DFT results

trigonal Al1 Ca1 H6 Li1 in No. 163 by r2SCAN -> formation energy -0.39 eV atom⁻¹
Sc3RuZn8 in R3m by r2SCAN -> formation energy -0.36 eV atom⁻¹
CaMg9Au2 in I41/amd by r2SCAN -> formation energy -0.28 eV atom⁻¹
(N2H6)(AsF3)F2 in Ama2 by r2SCAN+rVV10 -> formation energy -1.30 eV atom⁻¹
orthorhombic Au8 Ga1 in No. 71 by r2SCAN -> formation energy -0.02 eV atom⁻¹
monoclinic F6 Mg1 Mo1 in No. 12 by r2SCAN+U+rVV10 -> formation energy -3.10 eV atom⁻¹
Hf3Nb2Ir3 in P63/mcm by r2SCAN -> formation energy -0.79 eV atom⁻¹
Y6CoI10 in P-1 by r2SCAN+rVV10 -> formation energy -1.38 eV atom⁻¹
orthorhombic Cu2 Li1 O3 in No. 59 by r2SCAN -> formation energy -1.08 eV atom⁻¹
monoclinic Ge1 K2 S4 U1 in No. 10 by r2SCAN+rVV10 -> formation energy -1.34 eV atom⁻¹
rhombohedral Eu1 La3 O14 Zr4 in No. 166 by r2SCAN -> formation energy -3.73 eV atom⁻¹
Ti2Au6In in C2/m by r2SCAN -> formation energy -0.34 eV atom⁻¹
monoclinic Cl5 Na1 Pt1 in No. 15 by r2SCAN+rVV10 -> formation energy -1.06 eV atom⁻¹
Y2MnGe2 in C2/m by r2SCAN -> formation energy -0.83 eV atom⁻¹
ZnCoTe3O8 in C2 by r2SCAN+U -> formation energy -1.31 eV atom⁻¹
trigonal Ge1 Se2 Y3 in No. 164 by r2SCAN -> formation energy -1.77 eV atom⁻¹
trigonal Cu5 I6 Li1 in No. 156 by r2SCAN+rVV10 -> formation energy -0.36 eV atom⁻¹
tetragonal Cr1 In1 Ni6 in No. 123 by r2SCAN -> formation energy -0.01 eV atom⁻¹
CaSc2ZrO6 in R3 by r2SCAN -> formation energy -3.69 eV atom⁻¹
tetragonal Li14 Mg1 Si4 in No. 122 by r2SCAN -> formation energy -0.27 eV atom⁻¹
orthorhombic Cl5 K2 Li1 Mg1 in No. 36 by r2SCAN+rVV10 -> formation energy -2.24 eV atom⁻¹
Ba2CuMgFe2F14 in C2/c by r2SCAN+U -> formation energy -3.18 eV atom⁻¹
monoclinic Np1 Rb2 S6 U2 in No. 12 by r2SCAN+rVV10 -> formation energy -1.84 eV atom⁻¹
orthorhombic Ga1 O4 Sc1 Zn1 in No. 74 by r2SCAN -> formation energy -2.56 eV atom⁻¹
GaTaSe2 in P-6m2 by r2SCAN -> formation energy -0.60 eV atom⁻¹
monoclinic Al3 Mn4 in No. 12 by r2SCAN -> formation energy -0.17 eV atom⁻¹
orthorhombic Fe1 Mn5 in No. 65 by r2SCAN -> formation energy 0.04 eV atom⁻¹
monoclinic Cl3 Ho1 N1 Sm1 in No. 12 by r2SCAN+rVV10 -> formation energy -2.53 eV atom⁻¹
trigonal dimanganese trisulfide in No. 163 by r2SCAN -> formation energy -0.88 eV atom⁻¹
triclinic Cu1 Rb1 S4 U1 in No. 2 by r2SCAN -> formation energy -1.25 eV atom⁻¹
Hf2Ru5GaB2 in P4/mbm by r2SCAN -> formation energy -0.70 eV atom⁻¹
tetragonal Eu1 Ga1 N1 in No. 129 by r2SCAN -> formation energy -0.93 eV atom⁻¹